First-principles data

We ran rev-vdW-DF2//PBE0-D3(BJ) on the gas-phase reaction AlH2(Me-amd) → AlH + HMe-amd (HMe-amd: N,N'-dimethylacetamidine, Me-amd: N,N'-dimethylacetamidinate) (remark: the same calculation in ωB97M-V missed its lab check on main-group barriers; the saddle lies below the separated products; a bond opens before this saddle, over an unknown barrier) and found that its activation enthalpy ΔH‡ at 298 K, one step is 231.2 kJ mol⁻¹.
We ran r²SCAN on N on O's site in wurtzite ZnO (P63mc) (charge -1, C3v symmetry, local vibrational mode: the highest of 3, 2-fold degenerate) and found that its fraction of the mode's kinetic energy localized on the defect's N atom is 0.83, its largest single-atom fractional contribution to the mode kinetic energy among the 3 Zn neighbors 1.91 Å away from the N of the defect is 0.03, its fraction of the mode's kinetic energy on a Zn atom 1.91 Å from the defect's N atom (2nd largest fraction among 3 such atoms) is 0.03 and its mode KE fraction on one Zn at 1.91 Å from defect N (3rd highest of 3 values) is 0.03.
We ran GGA-PBEsol on the band of the O-H stretch of hydrogen-bonded OH bonded to three Al (one mode per cell) on amorphous Al2O3 with 7.2 OH per nm² (1.1 nm² cell) (remark: one small patch, and a learned potential made the glass) and found that its ⟨d⟩ of the stretching bonds is 1.112 Å.
We ran HISS + transition-state theory with a kT/h prefactor on oxygen atom at a regular site near the amorphous HfO2/amorphous InGaZnO4 interface (4.0 Å into the amorphous InGaZnO4 from interface 1, total charge +1, reaction: O-H → H on another O, sought towards the channel's middle) (remark: one path at one site in one model; an end point may not be fully relaxed; may include a change elsewhere in the stack; not checked against measurements) and found that its common logarithm of the zero-point-corrected back-reaction rate in s⁻¹ at 125 °C is 9.7 and its common logarithm of the zero-point-corrected back-reaction rate in s⁻¹ at 400 °C is 11.2.
When a Si atom (bonded to 3 H and N) of gaseous (dimethylamino)silane (SiH3(NMe2)) (molecule in vacuo) is calculated with HSE06 ΔSCF on r2SCAN+rVV10 geometries, the Si 2p3/2 core ionization energy (vacuum-level reference, calibrated using one measured peak) is 106.73 eV and the silicon 2p3/2 core-electron binding energy shift (ΔCEBE) from Si bonded to 4 H in gaseous SiH4 is -0.37 eV.
When TiN(100), starting from the clean surface, with 11.2 N per nm² each exchanged for 2 O (0.71 nm² supercell) is calculated with r2SCAN+rVV10 (remark: a rebuilt layer, which a real surface needn't reach), the work function (WF) is 3.69 eV and the Δφ vs. the unmodified surface is 0.88 eV.
When the recoil ejection of N from the surface of bare β-Si3N4(10-10) (kick along the outward normal to the N atom, which has 2 N-Si bonds to the surface and is outermost, 1.32 nm² cell at 0 K, one trajectory after a recoil of 10.2 eV) is calculated with r2SCAN molecular dynamics, the normal translational energy E_n of N at time 4.73 fs is 7.79 eV, the normal translational energy E_n of N at time 10.7 fs is 4.18 eV, the normal translational energy E_n of N at time 17.01 fs is 3.02 eV, the normal translational energy E_n of N at time 25.98 fs is 2.09 eV, the normal translational energy E_n of N at time 36.37 fs is 1.52 eV and the normal translational energy E_n of N at time 48.01 fs is 1.18 eV.
We ran HSE06 on r2SCAN geometries on an O atom (bonded to 3 In; to 4 In without the defect; 2.93 Å from the defect) at an O vacancy (charge 0; the missing O was bonded to 3 In; nearest metals In at 1.9 Å, In at 2.0 Å, In at 3.0 Å, Zn at 3.3 Å and In at 3.6 Å) in low-density amorphous InGaZnO4 (4.75 g/cm³) (remark: such values missed their lab check; a learned potential made the glass; the sign means little, as η is near 1) and found that its oxygen-17 quadrupolar coupling C_Q is 2.65 MHz.
We ran r²SCAN on Ag_i in GaN (spin-polarized, total moment 1 μB at charge state +2 and 0 μB at charge state +1) (remark: one charge would lose its carrier to a band; this method missed its lab check) and found that its ε(2+/+) − E_v is -0.14 eV and its E_c − ε(2+/+) is 2.50 eV.
When a single Ru adatom on the Al/Ru-terminated surface of the Os2Al3-type Ru2Al3(110) slab (unreconstructed surface) is calculated with r²SCAN (remark: not checked against measurements; its lowest form is Ru on Al's site plus Al adatom; uses lower magnetic states in which it wasn't relaxed; this ideal face wouldn't be stable in equilibrium), the Vineyard frequency prefactor, hop along [-110] is 2.7 THz and the magnitude of the imaginary mode frequency at the saddle point for the hop along [-110] is 1.7 THz.
We ran r2SCAN on HSE06 geometries on interstitial B in α-quartz SiO2 (P3221) (charge +2, spin 1/2, about C1 symmetry, nucleus: B with 3 O at 1.48 to 1.54 Å and 1 Si at 2.33 Å, part of the defect and with the most spin) (remark: this charge is never the stable one) and found that its ¹¹B nuclear quadrupole coupling eQV_zz/h is -1.96 MHz and its ∫(ρ↑ − ρ↓) dV over the atom's Voronoi cell is 0.726 electrons.
When the Cr(CO)3 + CO⁺ product channel in the gas-phase dissociation of Cr(CO)4⁺ is calculated with ωB97M-V//ωB97X-D3(BJ) (remark: not checked against measurements; the double hybrid and the other functionals disagree; far from the other functionals; a ground state's spin is unsure), the energy of dissociation at 0 K is 9.22 eV.